We ran r²SCAN on SnC (R3̄m) and found that its D_calc is 6.506 g/cm^3, its average nearest-neighbour interatomic distance is 1.888 Å, its length of lattice vector a is 3.555 Å, its lattice parameter c is 18.29 Å and its avg. NN distance at the Sn site (3 neighbors) is 2.219 Å. When Sn₃Ta₅ (I4/mcm) is calculated with r²SCAN, the D_calc is 13.69 g/cm^3, the average nearest-neighbour interatomic distance is 2.760 Å, the length of lattice vector a is 10.68 Å, the lattice parameter c is 5.364 Å and the avg. NN distance at the Sn site (10 neighbors) is 2.914 Å. When FeV2TeS5 (Cm) is calculated with r²SCAN+rVV10, the D_calc is 4.378 g/cm^3, the average nearest-neighbour interatomic distance is 2.330 Å, the length of lattice vector a is 12.44 Å, the b-axis length is 3.141 Å, the lattice parameter c is 9.669 Å and the conventional unit cell angle β is 116.5 °. When AgNi (Pmma) is calculated with PBEsol, the D_calc is 10.25 g/cm^3, the average nearest-neighbour interatomic distance is 2.595 Å, the length of lattice vector a is 4.364 Å, the b-axis length is 2.685 Å, the lattice parameter c is 4.607 Å and the avg. NN distance at the Ni site (12 neighbors) is 2.665 Å. When Ta2Ag9Ni (I4/mmm) (I4/mmm order with 56% unlike pairs) is calculated with r²SCAN, the D_calc is 11.39 g/cm^3, the average nearest-neighbour interatomic distance is 2.693 Å, the length of lattice vector a is 6.877 Å and the lattice parameter c is 17.15 Å. We ran r²SCAN on Ti₆MoNb (P4/mmm) and found that its D_calc is 5.844 g/cm^3, its average nearest-neighbour interatomic distance is 2.719 Å, its length of lattice vector a is 3.846 Å, its lattice parameter c is 9.147 Å and its avg. NN distance at the Ti site (12 neighbors) is 2.898 Å. We ran PBEsol on Co2Al2Cu (R3m) and found that its D_calc is 6.537 g/cm^3, its average nearest-neighbour interatomic distance is 2.462 Å, its length of lattice vector a is 2.647 Å, its lattice parameter c is 29.56 Å and its avg. NN distance at the Al site (12 neighbors) is 2.568 Å. We ran r²SCAN on GaAlN₂ (P3̄m1) and found that its D_calc is 5.871 g/cm^3, its average nearest-neighbour interatomic distance is 2.059 Å, its length of lattice vector a is 2.920 Å, its lattice parameter c is 14.33 Å and its avg. NN distance at the Al site (6 neighbors) is 2.043 Å. When BaLa2Cu (R-3m) is calculated with PBEsol, the D_calc is 5.722 g/cm^3, the average nearest-neighbour interatomic distance is 3.167 Å, the length of lattice vector a is 3.927 Å, the lattice parameter c is 31.21 Å and the avg. NN distance at the Cu site (6 neighbors) is 2.913 Å. We ran HSE06+D3 on C₅H₆N₄S (P2₁) and found that its D_calc is 1.496 g/cm^3, its average nearest-neighbour interatomic distance is 1.162 Å, its length of lattice vector a is 3.981 Å, its b-axis length is 10.60 Å, its lattice parameter c is 16.24 Å and its conventional unit cell angle β is 92.73 °.